First-principles data

r²SCAN+rVV10 predicts that H2 adsorbed on amorphous WO3 with 4.1 OH per nm² (a model of tungsten's native oxide), carrying the product of O-H* + Ru(C6H6)(chd) → O-Ru(C6H6)(chd·H)* (1.46 nm² cell) (remark: one patch of a glass that a learned potential made) has a μ_cell(after adsorption) − μ_cell(before adsorption), positive for the positive end outward of 0.00 e Å, a vibrational zero-point term in the adsorption energy of 0.04 eV and an adsorption entropy ΔS_ads at 250 °C and 1 bar, harmonic approximation of -60 J/(mol K). r²SCAN+rVV10 predicts that H2 adsorbed on a full inhibitor layer of butanoic acid (bound by nPrCOOH → C4H7O2* + ½ H2; 6.1 per nm²) on bare (111) face of copper (1.48 nm² periodic slab model) has a μ_cell(after adsorption) − μ_cell(before adsorption), positive for the positive end outward of 0.03 e Å, a change in work function upon adsorption of -0.03 eV, a vibrational zero-point term in the adsorption energy of 0.14 eV and an adsorption entropy ΔS_ads at 250 °C and 1 bar, harmonic approximation of -117 J/(mol K). r²SCAN+rVV10 predicts that butanethiol adsorbed on hydroxylated monoclinic HfO2(-111), with 2.3 terminal OH and 2.3 bridging OH per nm² (1.31 nm² cell) has a μ_cell(after adsorption) − μ_cell(before adsorption), positive for the positive end outward of 0.21 e Å, a vibrational zero-point term in the adsorption energy of 0.04 eV and an adsorption entropy ΔS_ads at 250 °C and 1 bar, harmonic approximation of -188 J/(mol K). r²SCAN+rVV10 predicts that MoO2Br2 adsorbed on bare (110) face of tungsten (1.13 nm² periodic slab model) (remark: a lower, reacted state exists) has a μ_cell(after adsorption) − μ_cell(before adsorption), positive for the positive end outward of 0.22 e Å, a change in work function upon adsorption of -0.36 eV, a vibrational zero-point term in the adsorption energy of 0.01 eV and an adsorption entropy ΔS_ads at 250 °C and 1 bar, harmonic approximation of -200 J/(mol K). r²SCAN+rVV10 gives H2O adsorbed on a full inhibitor layer of pyridine (bound by pyridine → C5H4N* + ½ H2; 4.2 per nm²) on bare (111) face of platinum (1.67 nm² periodic slab model) a μ_cell(after adsorption) − μ_cell(before adsorption), positive for the positive end outward of -0.36 e Å, a change in work function upon adsorption of 0.39 eV, a vibrational zero-point term in the adsorption energy of 0.06 eV and an adsorption entropy ΔS_ads at 250 °C and 1 bar, harmonic approximation of -115 J/(mol K). r²SCAN+rVV10 predicts that (1,3-cyclohexadiene)(p-cymene)ruthenium adsorbed on clean TiN(100) (1.16 nm² periodic slab model) (remark: crowded by its periodic images; the adsorbed molecule has a nearly broken bond) has a μ_cell(after adsorption) − μ_cell(before adsorption), positive for the positive end outward of -0.15 e Å, a change in work function upon adsorption of 0.22 eV and a vibrational zero-point term in the adsorption energy of -0.04 eV. r²SCAN+rVV10 gives (1,3-cyclohexadiene)(p-cymene)ruthenium adsorbed on bare (110) face of molybdenum (1.12 nm² periodic slab model) (remark: crowded by its periodic images; the adsorbed molecule has a nearly broken bond) a μ_cell(after adsorption) − μ_cell(before adsorption), positive for the positive end outward of 0.89 e Å, a change in work function upon adsorption of -1.49 eV, a vibrational zero-point term in the adsorption energy of -0.23 eV and an adsorption entropy ΔS_ads at 250 °C and 1 bar, harmonic approximation of -237 J/(mol K). r²SCAN+rVV10 gives Mo(C6H6)2 adsorbed on non-crystalline TiO2 with 4.1 surface OH groups per square nanometer (1.46 nm² periodic slab model) (remark: an electron probably moves on adsorption; one patch of a glass that a learned potential made; the adsorbed molecule is an ion) a μ_cell(after adsorption) − μ_cell(before adsorption), positive for the positive end outward of 0.89 e Å, a vibrational zero-point term in the adsorption energy of 0.06 eV and an adsorption entropy ΔS_ads at 250 °C and 1 bar, harmonic approximation of -164 J/(mol K). r²SCAN+rVV10 gives tricarbonyl(trimethylenemethane)ruthenium adsorbed on OH- and H-passivated Si(100)-(2×1) with one of each on every dimer and the OH groups lined up on a single side of the row (1.18 nm² periodic slab model) a μ_cell(after adsorption) − μ_cell(before adsorption), positive for the positive end outward of -0.05 e Å, a vibrational zero-point term in the adsorption energy of 0.03 eV and an adsorption entropy ΔS_ads at 250 °C and 1 bar, harmonic approximation of -179 J/(mol K). r²SCAN+rVV10 predicts that aniline adsorbed on bare cubic TaN(100), distorted (1.54 nm² cell) (remark: a structure isn't fully relaxed; the ideal slab's distortion is peculiar to this cell) has a μ_cell(after adsorption) − μ_cell(before adsorption), positive for the positive end outward of 0.16 e Å, a change in work function upon adsorption of -0.21 eV, a vibrational zero-point term in the adsorption energy of -0.04 eV and an adsorption entropy ΔS_ads at 250 °C and 1 bar, harmonic approximation of -209 J/(mol K). r²SCAN+rVV10 predicts that tetrakis(ethylmethylamido)hafnium adsorbed on wurtzite ZnO(0001) surface hydroxylated with 5.6 OH/nm² at bridging sites (1.08 nm² periodic slab model) (remark: includes a rearrangement of the surface; the polar slab has an unscreened field) has a μ_cell(after adsorption) − μ_cell(before adsorption), positive for the positive end outward of -0.77 e Å, a vibrational zero-point term in the adsorption energy of 0.17 eV and an adsorption entropy ΔS_ads at 250 °C and 1 bar, harmonic approximation of -326 J/(mol K). r²SCAN+rVV10 predicts that H2 adsorbed on a full inhibitor layer of CF3COOH (bound by CF3COOH + OH* → C2O2F3* + H2O; 3.4 per nm²) on non-crystalline SiO2 with 4.1 surface OH groups per square nanometer (1.45 nm² periodic slab model) (remark: one patch of a glass that a learned potential made; the slab has a lower form) has a μ_cell(after adsorption) − μ_cell(before adsorption), positive for the positive end outward of 0.01 e Å, a vibrational zero-point term in the adsorption energy of 0.05 eV and an adsorption entropy ΔS_ads at 250 °C and 1 bar, harmonic approximation of -70 J/(mol K).